| formula | symmetry | case | method | mean distance to the nearest neighbour [Å] | distance between the film's outermost nuclei [Å] | shortest distance between two atoms [Å] |
|---|---|---|---|---|---|---|
| Cd2SSe | R-3m | (11-20) surface, 7.8 Å film | PBEsol | 2.574 | 6.274 | 2.542 |